First-principles data

We ran rev-vdW-DF2 on a two-dimensional (2D) nanosheet of titanium sulfide (TiS₂) in P6₃/mmc (1-layer-thick film) and found that its calculated direct band gap is 1.023 eV.
When CoAgCuIn in P3m1 is calculated with MS2 (remark: doubtful: it includes the strain energy of another functional's geometry), the formation energy per atom is 0.14 eV per atom.
We ran PBE+D3(BJ) on W₃MoSe₄S₄ in Pm and found that its D_calc is 8.109 g/cm^3, its average nearest-neighbor distance is 2.446 angstrom, its a is 5.558 angstrom, its cell parameter along the b axis is 3.213 angstrom, its c-axis length is 12.52 angstrom and its β (conventional cell) is 90.90 deg.
When Sc₂GaBAl₄N₈ in I4̄m2 is calculated with revPBE (remark: doubtful: it includes the strain energy of another functional's geometry), the mixing enthalpy with respect to P4̄2m ScGaAl₂N₄ and P4̄2m ScBAl₂N₄ is 40.59 meV atom⁻¹.